With PBEsol, we obtain for RbN3 [P4/mmm] (at p = 12 GPa) (remark: doubtful) a reciprocal of the direction-averaged inverse hole effective mass of 1.419 m₀.

With mBJ, we obtain for NaLi5Sb2 [P3m1] a reciprocal of the direction-averaged inverse hole effective mass of 0.543 m₀.

Calculations on cubic perovskite CsCdCl3 with PBEsol (remark: doubtful) yield a reciprocal of the direction-averaged inverse hole effective mass of 0.572 m₀.

With MS2, we obtain for TiSiC2 [P3m1] (uniaxial strain ε = +0.75% along [11-20]) (remark: doubtful: the k-points may have missed a band edge, or a crossing of bands) a reciprocal of the direction-averaged inverse hole effective mass of 0.415 m₀.